First-principles data

Within r²SCAN, Cs2RuF6 (P-3m1) is found to have an enthalpy of formation of -2.60 eV/atom.
Au2 Co1 In2 (P3m1) was studied in GGA-PBEsol, where its lattice parameter along the a axis equals 4.416 Å, its lattice parameter c equals 5.502 Å, its density ρ equals 12.20 g/cc and its average nearest-neighbor distance equals 2.676 Å.
Within r²SCAN, C4 Si1 (R3m) (+2.4% uniaxial strain along [0001], other dimensions held) is found to have a reciprocal of the direction-averaged inverse hole effective mass of 0.517 m0, a total energy per atom referenced to zero strain of 11.12 meV atom⁻¹ and a σ_uniaxial (tensile > 0) of 19.31 GPa.
Co1 Pt7 (Fm-3m) (-1% biaxial strain in the (001) plane) was studied in MEAM (force field), where its volume equals 14.6 A^3/atom.
Pb3 S1 Te2 (Immm) (+3% biaxial strain in the (010) plane, other dimensions held) was studied in mTASK, where its calculated energy gap equals 1.57 eV.
Within r²SCAN, Ge1 Pd1 Ti1 (P-6m2) is found to have a longitudinal sound velocity vl (polycrystalline) of 5.476 km/s, a vt (polycrystal) of 2.774 km/s and a Debye characteristic temperature from elastic data of 372.3 K.
Cu2 Fe1 Ni9 (P4/mmm) was studied in PET-OMat-S (machine-learned potential), where its volume equals 11.0 A^3/atom.
Ti3MoIn2 (Cmmm) was studied in SevenNet-l3i5 (machine-learned potential) (remark: doubtful: it relaxed to a cell whose proportions differ from the given one's by over 8%), where its enthalpy of formation equals -0.16 eV/atom.
Within HSE, La4 P1 Se3 (I4/mmm) (+0.75% biaxial strain in the (001) plane) is found to have a calculated energy gap of 0.00 eV.
Within GGA-PBEsol, Ge1 V5 (Cmmm) (+1.5% biaxial strain in the (100) plane, other dimensions held) is found to have a density of electronic states g(E) within roughly 0.2 eV on either side of the Fermi level of 0.957 states/eV per atom, a total energy per atom referenced to zero strain of 7.520 meV atom⁻¹ and a ⟨σ∥⟩ (tension positive) of 6.103 GPa.
Within rev-vdW-DF2, Ga2B2N3As (R3m) is found to have an enthalpy of formation of -0.46 eV/atom.
C4 Hf3 Mo1 (I4/mmm) was studied in GGA-PBEsol, where its lowest ω_opt(Γ) (< 0 if imaginary) equals 162.3 1/cm.
Nb10PdPt (C2/m) was studied in r2SCAN+SOC, where its volume equals 17.4 A^3/atom.
In5PSb4 (R3m) was studied in r²SCAN, where its volume equals 33.2 A^3/atom.
Within GGA-PBEsol, ordered Ga0.25Al0.75As (R3m) (-1% biaxial strain in the (0001) plane) is found to have a calculated energy gap of 1.20 eV. As measured, unstrained Ga0.25Al0.75As (alloy, F-43m) has a band gap of 2.0 eV (300 K, indirect, Schottky barrier photoresponse).
Ba2Ca2Cd2AsPBi2 (Cm) was studied in r²SCAN, where its lattice parameter along the a axis equals 18.76 Å, its cell parameter along the b axis equals 4.578 Å, its lattice parameter c equals 7.294 Å, its density ρ equals 5.849 g/cc, its average nearest-neighbor distance equals 2.981 Å and its β (conventional cell) equals 90.18 deg.
Br2 Cd1 O2 Sn2 (C2/m) was studied in rev-vdW-DF2 (remark: doubtful), where its reciprocal of the direction-averaged inverse hole effective mass equals 1.041 m0.
Mn1 V2 (P-3m1) was studied in PET-OMat-S (machine-learned potential), where its single-crystal elastic constant C44 equals 93.27 GPa, its Hill-averaged Poisson ratio equals 0.353, its longitudinal sound velocity vl (polycrystalline) equals 6.545 km/s, its vt (polycrystal) equals 3.117 km/s and its Debye characteristic temperature from elastic data equals 452.1 K.
Within HISS, 1:2 ordered perovskite Ba3MgTa2O9 (at 6 GPa) is found to have a calculated energy gap of 5.78 eV.
α-CO (-3.6% uniaxial strain along [001], other dimensions held) was studied in HSE06+D3, where its average nearest-neighbor distance equals 1.131 Å, its minimum first-shell coordination distance d_min of O equals 1.131 Å and its maximum first-shell bond length around oxygen equals 1.131 Å.
Within r2SCAN+D3(BJ), C6Br4S4 (P21/c) is found to have an enthalpy of formation of 0.20 eV/atom.
ordered Sn0.25Si0.75O2 (Immm) (-2.25% uniaxial strain along [100]) was studied in r²SCAN, where its average electron effective mass equals 0.38 m0.
Co5 Ir2 (R-3m) (+0.75% biaxial strain in the (0001) plane) was studied in EV93, where its density of electronic states g(E) within roughly 0.2 eV on either side of the Fermi level equals 1.194 states/eV per atom, its spin polarization near the Fermi level equals -41.50 % and its maximum site-projected spin moment equals 1.815 Bohr magnetons.
Sr2Au2PAs (P-6m2) was studied in MACE-MPA-0 (machine-learned potential), where its lowest ω_opt(Γ) (< 0 if imaginary) equals 53.27 1/cm.
Ga1 Mg1 Ni1 O4 (Imma) (+1% biaxial strain in the (100) plane) was studied in BEEF-vdW, where its density of electronic states g(E) within roughly 0.4 eV on either side of the Fermi level equals 0.199 states/eV per atom, its spin polarization near the Fermi level equals 81.11 % and its maximum site-projected spin moment equals 0.772 Bohr magnetons.
C5 Fe1 O5 (C2/c) was studied in mTASK (remark: doubtful), where its average electron effective mass equals 5.09 m0.
Within GGA-PBEsol, Al4 Cu1 Ti5 (P4/mmm) is found to have an enthalpy of formation of -0.35 eV/atom.
Within PBEsol+D3(BJ), C5H4N2S2 (P2_1/m) (remark: doubtful) is found to have a reciprocal of the direction-averaged inverse hole effective mass of 3.440 m0.
Hf2 S1 Se7 Ti2 (P3m1) was studied in rev-vdW-DF2, where its lattice parameter along the a axis equals 3.622 Å, its lattice parameter c equals 24.15 Å, its density ρ equals 6.279 g/cc and its average nearest-neighbor distance equals 2.591 Å.
Within r2SCAN+D3(BJ), C18H4Cl4As4S4 (P-1) is found to have a calculated energy gap of 0.93 eV.
Al2 C2 Hf1 V3 (P3m1) (on the lattice of HfV3In2C2) was studied in GAM, where its calculated energy gap equals 0.00 eV.
VPd3 (Pm-3m) was studied in BEEF-vdW, where its density of electronic states g(E) within roughly 0.2 eV on either side of the Fermi level equals 1.293 states/eV per atom, its spin polarization near the Fermi level equals 84.73 % and its maximum site-projected spin moment equals 1.514 Bohr magnetons.